Cu2InAlS2Se2 (space group C2, No. 5), (100) slab, 11.0 Å film
functional: MACE-MPA-0 (machine-learned potential)
γ_surf: 0.76 J/m2

GaAl4N2As3 (space group R3m, No. 160), (11-20) slab, 7.3 Å film
functional: r2SCAN meta-GGA
remark: doubtful: the cells may differ in a second way, such as a distortion that only some of them made, so their differences needn't come from the stated change
γ_surf: 0.12 J/m2